Simulation summary

beta-O3Te by HSE06 => calculated smallest direct gap 2.940 eV
monoclinic CdGeO4SnZn (space group #6) by PBEsol => calculated smallest direct gap 0.707 eV
cubic AlBa2NbO6 (space group #225) by HSE06 => calculated smallest direct gap 4.601 eV, shear modulus (Hill average) 104.0 GPa, Young's modulus (Hill average) 260.7 GPa, elastic constant C11 267.1 GPa, elastic constant C12 130.6 GPa, elastic constant C44 137.9 GPa
tetragonal AuCsS2 (space group #127) by vdW-DF => calculated smallest direct gap 1.477 eV